Computed values

compound & case & method & Mayer bond order of the additional H–Al bond between the two reactants & Hirshfeld fragment charge (first reactant) [e] \\
\hline
reactant complex (RC) for the ligand-exchange reaction ZrH$_3$Cl + AlH$_3$ → ZrH$_4$ + AlH$_2$Cl in the gas phase & singlet spin state & ωB97X-D3(BJ) & 0.63 & -0.12 \\